At the r2SCAN+SOC level, CrB-type SrSi (space group Cmcm) (remark: The undoped crystal's own electrons and holes change the coefficient by 10 μV/K or more up to 10²¹ per cm³ at 300 K, up to 10²¹ at 600 K and up to 10²¹ at 900 K, and the second set's often at heavier doping and lower temperature too. Those values, of which some even have their sign reversed, hang on the overlap, and on giving electrons and holes the same relaxation time. r2SCAN can close a real gap) shows an electrical conductivity per relaxation time σ/τ of the undoped material at 300 K of 110 ×10¹⁸ per Ω m s, an electrical conductivity per relaxation time σ/τ of the undoped material at 600 K of 110 ×10¹⁸ per Ω m s and an electrical conductivity per relaxation time σ/τ of the undoped material at 900 K of 110 ×10¹⁸ per Ω m s. According to r²SCAN, vanadium(V) oxide (space group Fdd2) (remark: signs depend on the cell's orientation) has a SHG tensor component d32 of 4.61 pm/V, a SHG tensor component d33 of 3.57 pm/V and a SHG tensor component d31 of 3.02 pm/V. According to r²SCAN, Nb₃Ga₂ intermetallic (space group P4/mbm) has a per cent change in a-axis length for a unit-cell volume change of 1 per cent of 0.31 and a percent expansion of the c axis for 1% volume expansion of 0.38. According to HSE06+SOC, electron carriers in tetragonal silicon disulfide (space group I4̄2d) has a maximum power factor per unit relaxation time (PF/τ) for Seebeck magnitudes ≥ 100 μV/K at 300 K of 7.3 ×10¹⁰ W/(m K² s) and a maximum power factor per unit relaxation time (PF/τ) for Seebeck magnitudes ≥ 100 μV/K at 600 K of 34 ×10¹⁰ W/(m K² s).